{"compound": "BiSbSeBr", "space_group": "R-3m, No. 166", "method": "HSE06", "calculated smallest direct band-gap energy E_g,dir [eV]": 0.32}